Computed values

We ran r2SCAN+D3(BJ) on neutral N_As (site 1 of 3) in B2NAs (space group Pm, monoclinic) (24 atoms per supercell) and found that its average DOS within approximately ±0.4 eV of the Fermi level is 0.147 states/eV per atom.